Q: What does PBE0-D3(BJ)//ωB97X-D3(BJ) give for the gas-phase reaction HfCpCl3 + C6H5OH → Hf(OC6H5)Cl3 + CpH (second reactant: a molecular model of a phenolic hydroxyl; surface modeled: an oxidised carbon mask, or a resist) (remark: not checked against measurements)?
A: The H(products) − H(reactants) at 298 K is 25.0 kJ mol⁻¹.

Q: What does r2SCAN ΔSCF on r2SCAN+rVV10 geometries give for an I atom (bonded to Si, and to Ru of the surface; one of 2 alike) of intact adsorbed SiH2I2 on bare RuAl(110) (coverage 1.00 per nm²) (remark: not checked against measurements; at best metastable, as a reacted form is lower)?
A: The I 3d5/2 core-level shift (CLS) from I bound to Si in gas-phase SiH2I2 after conversion to the vacuum scale by adding the adsorbate-free surface's work function is -1.17 eV, the initial-state term of ΔE_B(I 3d5/2) relative to I attached to Si in SiH2I2 gas, after adding the work function Φ of the adsorbate-free surface is 1.48 eV and the final-state component ΔE_final of the I 3d5/2 shift from I bonded to Si in SiH2I2 gas, after addition of the work function of the surface without adsorbate is -2.65 eV.

Q: What does r2SCAN meta-GGA give for a H interstitial (H_i) in divanadium nitride (No. 162) (most stable site, H next to 6 V and 2 N)?
A: The minimum H-V distance is 2.01 Å, the minimum H-N distance is 2.31 Å and the distance from H to the nearest ideal V lattice site is 2.01 Å.

Q: What does r2SCAN-D4//PBE0-D3(BJ) give for the gas-phase reaction Mo(NtBu)2(StBu)2 + SiH4 → Mo(NtBu)2H(StBu) + SiH3(StBu) (remark: not checked against measurements)?
A: The one-step barrier height in enthalpy at 298 K with respect to the free reactants is 88.2 kJ mol⁻¹.

Task: estimate the r2SCAN ΔSCF result for a N monovacancy (VN) in β-trisilicon tetranitride (No. 176) (charge -1, on the N site with 3 Si at 1.73 to 1.74 Å, atom: N with 3 Si at 1.68 to 1.73 Å, 3.1 Å from the defect) (remark: such values missed their lab check).
Answer: N 1s XPS chemical shift vs. the equivalent site in the defect-free crystal -1.08 eV, N 1s core-level binding energy shift relative to the average over N sites in the perfect crystal -0.98 eV, initial-state component of the nitrogen 1s XPS chemical shift, referenced to the same crystallographic site in the defect-free host -1.02 eV and final-state contribution to the N 1s core-level shift relative to the same site in the perfect crystal -0.06 eV

Q: What does optB88-vdW//rev-vdW-DF2 give for the reaction SiI3N(C(CH3)(NCH(CH3)2))(CH(CH3)2)* → iPr-amd* + SiI3* on Si-terminated NiSi2(111) (iPr-amd: N,N'-diisopropylacetamidinate) (remark: not checked against measurements; a lower, chelated state may have been missed)?
A: The reaction energy E_rxn, non-interacting separate adsorbates is -1.73 eV.

Task: estimate the r2SCAN meta-GGA result for substitutional Cl in Ir (Fm-3m, No. 225).
Answer: defect relaxation volume (216-site supercell) 4.4 Å3, shortest defect–Ir distance 2.33 Å, off-center displacement of the Cl defect atom 0.61 Å and QTAIM charge of the Cl defect atom -0.31 e

Task: estimate the PBE0-D3(BJ)//ωB97X-D3(BJ) result for the gas-phase dissociation SiClBrI → SiClI + Br (remark: not checked against measurements).
Answer: D_0 2.40 eV

Task: estimate the ωB97M-V//r2SCAN+rVV10 result for the reaction O-H* + (O)2BCl* → (O)3B* + HCl (later ligand exchange; following O-H* + BCl3 → O-BCl2* + HCl and then O-H* + O-BCl2* → (O)2BCl* + HCl; the grafted B is bonded to two O of the surface) on amorphous SiO2 with 4.1 OH per nm² (1.45 nm² cell) (remark: r2SCAN+rVV10 missed its lab check on barriers; may be largely strain; one patch of a glass that a learned potential made).
Answer: E_a (relative to the path's starting point) 1.96 eV and reverse barrier from the adsorbed products 0.66 eV

Task: estimate the DD-PBE0 result for low-density amorphous InGaZnO4 (4.75 g/cm³) with one O atom replaced by F (at an O site originally bonded to Ga at 1.83 Å, Ga at 1.85 Å, Zn at 1.90 Å, Fermi level at the conduction band minimum, against ½F2 and ½O2) (remark: a learned potential made the glass; not checked against measurements; one site in one model).
Answer: formation energy in charge state +1 0.09 eV and formation energy in charge state -1 -0.28 eV

Q: What does r2SCAN meta-GGA give for Ag occupying Mo sites at a symmetric tilt boundary in C11b MoSi2 (boundary plane (112), tilt axis [1-10]) (1.22 solute atoms per nm²)?
A: The shortest Ag–Si interatomic distance is 2.60 Å, the Q_Bader of solute Ag is -0.10 e and the expansion normal to the boundary relative to the clean boundary is 0.07 Å.

Q: What does harmonic transition-state theory on optB88-vdW//rev-vdW-DF2 give for the reaction Ni(acac)* + H* → Ni* + Hacac* on Ni(111) (Hacac: acetylacetone (enol), acac: acetylacetonate) (remark: the same calculation in rev-vdW-DF2 missed its lab check on barriers; the saddle is only one stage's, and another may be higher; DFT didn't follow the whole path)?
A: The log10 of the forward rate constant in s⁻¹ at 200 °C, per site at unit coverages is -3.5, the log10 of the forward rate constant in s⁻¹ at 300 °C, per site at unit coverages is -0.9, the log10 of the forward rate constant in s⁻¹ at 400 °C, per site at unit coverages is 1.0 and the log10 k_b (s⁻¹ per site, unit coverages) at 300 °C is 8.9.

Q: What does PBEsol on r2SCAN+rVV10 geometries give for a shorted capacitor of wurtzite Al0.67Sc0.33N (0001) between Ti-ended TiC(111) electrodes (8 cation planes thick, ordered alloy with zigzag chains of the rarer cation, rock-salt TiC strained to fit the film, abrupt single-domain model) (remark: not checked against measurements; the electrode is strained by up to 7.1%; a band edge is near the Fermi level in r2SCAN+rVV10, so carriers may spill into the film)?
A: The out-of-plane internal field E_int in the film (positive if parallel to the polarization) is -2.1 MV/cm.

Task: estimate the r2SCAN meta-GGA result for a Pt–Sn defect pair (PtSi–SnSi) in elemental silicon (net spin 0 μB at charge +2 and 1 μB at charge +1) (remark: one charge would lose its carrier to a band; such energies were too low in their lab check).
Answer: vertical PL energy, conduction band electron captured by the defect at q = +2 0.76 eV

Q: What does DLPNO-CCSD(T)/CBS//B3LYP-D4 plus ωB97M-V/SMD solvation give for the aqueous reaction with reactants HF and SiCl(OSiH3)3 and products HCl and SiF(OSiH3)3 (undissociated molecules at 1 mol/L in pure water, no explicit solvent) (remark: checked against only a few measurements; the continuum hydrates HF too weakly)?
A: The ΔG of reaction (25 °C) is -42.4 kJ mol⁻¹.

Q: What does r2SCAN ΔSCF on r2SCAN+rVV10 geometries give for an N atom (in C2H6N; bonded to 2 C, and to Al of the surface) of the adsorbed product of the step SiMe2(NMe2)2 → SiMe2(NMe2)* + NMe2* on clean (0001) face of Al2O3 in the alpha phase (coverage 0.73 per nm²) (remark: not checked against measurements; the product may have lower forms)?
A: The N 1s XPS chemical shift vs. N bonded to 2 C and one Si in gas-phase BDMADMS is -2.02 eV, the initial-state component of the N 1s chemical shift with respect to N with one Si and 2 C neighbours in bis(dimethylamino)dimethylsilane vapour is -1.19 eV and the final-state contribution to the N 1s binding-energy shift relative to N bonded to 2 C and Si in gas-phase SiMe2(NMe2)2 is -0.83 eV.

Task: estimate the LAK on r2SCAN geometries result for an In atom (neighbours O at 2.04, 2.10, 2.15, 2.16 and 2.20 Å; nearest metal Ga at 3.01 Å; 3.77 Å from the defect) at an O vacancy (charge +1; the missing O was bonded to 1 Ga and 3 Zn; nearest metals Zn at 1.8 Å, Zn at 1.8 Å, Zn at 2.1 Å, Ga at 2.7 Å and In at 3.5 Å) in In-Ga-Zn oxide (amorphous, 1:2:1 metal atomic ratio) (remark: not checked against measurements; a learned potential made the glass; it may ionize in a larger cell; the isotropic part lacks core polarization; this form is never the stable one in HSE06).
Answer: ¹¹⁵In isotropic hyperfine coupling constant 85.0 MHz, smallest-magnitude principal value of the ¹¹⁵In hyperfine tensor 84.0 MHz, intermediate-magnitude principal value of the ¹¹⁵In hyperfine tensor 84.0 MHz and ¹¹⁵In hyperfine coupling tensor principal component (largest in magnitude) 86.0 MHz

Q: What does r2SCAN+rVV10//rev-vdW-DF2 give for the reaction 1/3 Ru3(CO)12(g) + 4 O3(g) → Ru(s) + 4 CO2(g) + 4 O2(g) (remark: this method missed its lab check, putting depositions too far uphill)?
A: The E_elec(products) − E_elec(reactants) is -16.70 eV, the reaction Gibbs energy at 200 °C with all gaseous species at partial pressures of 1 bar is -18.85 eV, the reaction Gibbs energy at 300 °C with all gaseous species at partial pressures of 1 bar is -19.32 eV and the reaction Gibbs energy at 400 °C with all gaseous species at partial pressures of 1 bar is -19.77 eV.

Q: What does r2SCAN-D4//ωB97X-D3(BJ) give for the gas-phase dissociative electron attachment e⁻ + GeCl2(OH)2 → GeCl2(OH)⁻ + OH (remark: not checked against measurements)?
A: The 0 K thermochemical threshold energy is 0.67 eV.

Task: estimate the HSE06 hybrid DFT result for a Si atom (bonded to 3 C at 1.89 to 1.90 Å and 1 Si at 2.45 Å; 1.5 Å from the defect's centre; 0.7 Å into the 4H-SiC from the interface at the Si face (0001) of 4H-SiC) at an O vacancy (charge 0; 0.9 Å into the amorphous SiO2 from the interface at the Si face (0001) of 4H-SiC) in a stack of nitrided 4H-SiC/SiO2 stack with (0001) and (000-1) interfaces (remark: one small model of the interface).
Answer: q_IAO(Si) in the ground state 0.70 e

Task: estimate the r2SCAN meta-GGA result for cobalt disilicide (No. 225) (fluorite-type structure, in tension along [221], other stresses relaxed) (remark: not checked against measurements; the functionals may not fail in the same way).
Answer: critical engineering strain ε_c at peak tensile stress 8.8 %

Q: What does HSE06 on r2SCAN geometries give for an O atom (bonded to 2 In and 1 Ga at 1.87 to 2.05 Å) in amorphous InGaO_x (In/Ga = 1/2) (defect-free, quenched sample 1) (remark: such values missed their lab check; a learned potential made the glass)?
A: The ¹⁷O quadrupolar coupling constant C_Q is 5.48 MHz.

Task: estimate the ωB97X-D3(BJ) result for gaseous BCl2(OH)⁺ (doublet, cation of: dichloro(hydroxy)borane).
Answer: shortest B–Cl bond length (central atom to ligand) 1.770 Å, maximum centre-to-ligand B–Cl distance 1.778 Å, B–O distance 1.295 Å, Cl–B–Cl angle 95 degrees, minimum bond angle θ(Cl–B–O) 128 degrees and ∠(Cl–B–O)_max 137 degrees

Task: estimate the r2SCAN+rVV10 result for wurtzite GaN alloyed with Zn and Si at 8.33% and 8.33% of the cation sites, respectively ((0001) film at -2% biaxial strain, one quasi-random Ga40Zn4Si4N48 cell) (remark: not checked against measurements).
Answer: √(C_33^D/ρ) 8.49 km s⁻¹